| Formula | System | Functional | Remark | Co-adsorption energy of both molecules before reaction (negative if bound) [eV] |
|---|---|---|---|---|
| α-cristobalite SiO₂(101) with a single-silanol density of 4.9 × 10^14 cm⁻² | etch step (*O)3Si(OH) + HF(g) + NH3(g) → (*O)3SiF + H2O(g) + NH3(g) (HF replacing OH, with NH3 as the proton's relay), surface unit cell of 1.63 nm² | ωB97M-V//r²SCAN+rVV10 | not checked against measurements; a proton is already shared or passed in the adsorbed state; other bonds change too | -1.58 |